GdIrGe (Pnma, no. 62), Gd-155 Mossbauer data; r²SCAN; Gd IS (vs. SmPd3 source) 0.40 mm/s; electric quadrupole interaction parameter eQV_zz for gadolinium -2.58 mm/s; electric field gradient (EFG) Vzz at gadolinium nuclei -5.86 ×10²¹ V/m²; Gd-site field-gradient asymmetry parameter 0.94
Gd(CN2)Cl (P21/m, no. 11), Gd-155 Mossbauer data; r²SCAN; Gd IS (vs. SmPd3 source) 0.60 mm/s; electric quadrupole interaction parameter eQV_zz for gadolinium -6.22 mm/s; electric field gradient (EFG) Vzz at gadolinium nuclei -14.1 ×10²¹ V/m²; Gd-site field-gradient asymmetry parameter 0.30
GdCuW2O8 (P-1, no. 2), Gd-155 Mossbauer data; r²SCAN; Gd IS (vs. SmPd3 source) 0.60 mm/s; electric quadrupole interaction parameter eQV_zz for gadolinium -3.33 mm/s; electric field gradient (EFG) Vzz at gadolinium nuclei -7.55 ×10²¹ V/m²; Gd-site field-gradient asymmetry parameter 0.56
CaGd2S2F4 (I4/mmm, no. 139), Gd-155 Mossbauer data; r²SCAN; Gd IS (vs. SmPd3 source) 0.61 mm/s; electric quadrupole interaction parameter eQV_zz for gadolinium 1.72 mm/s; electric field gradient (EFG) Vzz at gadolinium nuclei 3.90 ×10²¹ V/m²; Gd-site field-gradient asymmetry parameter 0.01